DFT results

HSE06 run on CdSiAsN (I212121) finished: average DOS within approximately ±0.2 eV of the Fermi level = 0.011 states/eV per atom
MACE-MPA-0 (machine-learned potential) run on Ti2TaMn3 (P4/mmm) (remark: without LO-TO splitting) finished: ω_max(Γ) = 284 cm⁻¹
MEAM (force field) run on MnFe3 (P63/mmc) finished: Hill-averaged shear modulus GH = 44.55 GPa, Hill Young's modulus EH = 122.3 GPa, second-order elastic constant C11 = 227.0 GPa, second-order elastic constant C12 = 144.4 GPa, second-order elastic constant C13 = 114.7 GPa, second-order elastic constant C33 = 239.0 GPa
r2SCAN run on FeNb4Ta3 (P4/mmm), spins alternating (001) planes (remark: doubtful: it includes the strain energy of another functional's geometry) finished: energy relative to the ferromagnetically initialized state = -21.43 meV per Fe atom
LDA run on STeW (P2/m) finished: volume per atom = 20.1 Å^3/atom
HSE06 run on Ca3MgZn2N2Sb2 (Pm) finished: calculated bandgap = 0.51 eV
r2SCAN run on FeHf2Re3 (R-3m) finished: volume per atom = 16.5 Å^3/atom
PET-OMat-S (machine-learned potential) run on Cr2TaWN4 (P3m1) finished: volume per atom = 11.5 Å^3/atom
BEEF-vdW run on Mn2NiZnC (P4/mmm), spins parallel finished: net magnetic moment μ = 0.87 Bohr magnetons per atom
PBEsol run on anatase (O2Ti), -2% biaxial strain in the (001) plane finished: frequency of the lowest Γ-point optical mode (negative values denote imaginary frequencies) = 144.0 cm⁻¹, mean electronic dielectric constant ε∞ = 6.622, mean long-wavelength refractive index = 2.573, Δn (ne − no) = -0.128; vs experiment: unstrained O2Ti (anatase, I41/amd): electronic permittivity 6.25 (single crystal, from square of refractive index), refractive index 2.52 (mean index), size of the birefringence 0.073 (at 589 nm, uniaxial negative)
r2SCAN run on Mg3MnO4 (Cmmm) (remark: not the ground state) finished: ΔHf = -2.68 eV per atom
PBEsol+D3 run on C2H3CuClN (P21/m) finished: calculated bandgap = 2.64 eV
HSE06 run on MgPo4Zn3 (P-43m) finished: a-axis length = 6.432 Å, mass density = 6.591 g/cm³, average nearest-neighbor distance = 2.774 Å
evGW@r²SCAN run on C20H24N4O10 (P-1), at 1.5 GPa finished: calculated minimum direct band gap = 4.997 eV
r2SCAN run on Ag2Ga2STe3 (P1), P1 order with 67% unlike pairs finished: a-axis length = 6.278 Å, b-axis length = 6.142 Å, unit-cell parameter c = 7.365 Å, mass density = 5.688 g/cm³, average nearest-neighbor distance = 2.496 Å
PBEsol+D3(BJ) run on Br3CF (Pnma) (remark: doubtful) finished: direction-averaged hole mass mh (harmonic mean) = 2.658 m₀